{"formula": "CeKS2", "sg": "No. 166", "case": "(10-11) facet, top layer a half-occupied layer of K, then S, from the bulk band edges", "xc": "r2SCAN+rVV10", "ionization energy [eV]": 2.84}
{"formula": "Cu2O4Sc", "sg": "No. 88", "case": "(211) facet, top layer O, then Cu, from the bulk band edges", "xc": "r2SCAN", "ionization energy [eV]": 5.82}